We ran LDA on r2SCAN+rVV10 geometries on a free-standing (100) film of 3 cation layers cut from brookite (Pbca) TiO2 (indexed on a 9.2 × 5.4 × 5.1 Å cell, bare) (remark: not checked against measurements; these methods wrongly put other TiO2 phases below rutile) and found that its energy relative to the bulk rutile (P42/mnm) phase is 663.6 meV per cation and its energy of the crystal that it was cut from relative to the bulk rutile (P42/mnm) phase is -31.7 meV per cation.